{"formula": "hydroxylated monoclinic HfO₂(001) surface (7.6 bridging OH/nm²)", "case": "surface Hf atom (bonded to 6 O, and to N of the adsorbate; 1.1 Å below the adsorbate-free surface's top heavy atom) beside intact adsorbed N2H4, coverage 0.95 per nm²", "xc": "PBEsol ΔSCF on r²SCAN+rVV10 geometries", "remark": "its lab check passed, but had no case like this; less sure for a transition metal in a compound", "EB(Hf 4f7/2) − EB(substrate Hf 4f7/2) [eV]": -0.01}